RhSbO4 (I41md) by r2SCAN → computed band gap E_g 0.7 eV
tetragonal BaHfN₂ (P4/nmm), (001)-oriented surface, against: water by band alignment (HSE06, as a correction to r2SCAN) → energy difference E_C − E(H⁺/H₂) at pH 7 (HSE06, vacuum scale) 3.93 eV, OER driving force of photogenerated holes at pH 7 from HSE06 -2.85 eV, lower of the HSE06 driving forces for hydrogen and oxygen evolution at pH 7 -2.85 eV
orthorhombic aluminium oxide hydroxide (Pmn2₁) by r2SCAN+D4 → formation energy per atom -2.5 eV atom⁻¹ [experimental value: Al2O3(H2O) (boehmite, Cmcm): formation enthalpy -1974.8 kJ/mol, or -2.5584 eV/atom (298 K)]
tetragonal RbCuF₄ (I4/mcm) by HSE06 → computed band gap E_g 3.4 eV
cubic Ti₆InPb (Fm-3m) by r2SCAN → maximum local magnetic moment 1.25 μB, net magnetization 0.71 T, Fermi-level spin polarization magnitude 33 %, E(lowest non-FM order) − E(FM) 33 meV per magnetic atom
LaSmAl (Pnma) by r2SCAN (remark: 4f moments left out) → magnetization M 0.0 μB/atom
orthorhombic Sc(OH)F₂ (Pmc2₁) by r2SCAN → formation energy per atom -3.2 eV atom⁻¹
α-rubidium azide by r2SCAN → formation energy per atom -0.2 eV atom⁻¹ [experimental value: formation enthalpy -0.29 kJ/mol]
Y2Ir3Ge5 (Ibam) by r2SCAN → magnetization M 0.0 μB/atom
orthorhombic Ag₂CdSnSe₄ (Pmn2₁) by r2SCAN+rVV10 → magnetization M 0.0 μB/atom
monoclinic Rb₄K₂Fe₂O₅ (C2/m) by r2SCAN → formation energy per atom -1.4 eV atom⁻¹
MnSiO3 (Cc) by r2SCAN → crystallographic density D_x 3.13 g cm⁻³, ΔE vs. competing phases 67 meV per atom, cohesive energy of the solid 5.82 eV atom⁻¹ [experimental value: MnSiO3 (rhodonite, P-1): density 3.62 g/cm³ (natural mineral, Pajsberg, may contain Ca)]
trigonal BeAlB (P-3m1) by r2SCAN → crystallographic density D_x 2.54 g cm⁻³, ΔE vs. competing phases 22 meV per atom, N(E_F) 0.06 per eV per atom
orthorhombic NaTcO₃ (Pnma) by r2SCAN → crystallographic density D_x 5.12 g cm⁻³, ΔE vs. competing phases -5 meV per atom, cohesive energy of the solid 4.95 eV atom⁻¹, N(E_F) 0.31 per eV per atom
hexagonal RbKSiF₆ (P6₃mc) by DD-r2SCANH with spin-orbit coupling → excess of the smallest direct bandgap over the fundamental bandgap at the DD-r2SCANH level 0.00 eV
monoclinic ordered Cs₀.₅Li₀.₅MgBi (C2/m) by HSEsol → cell volume per atom 33 Å³ per atom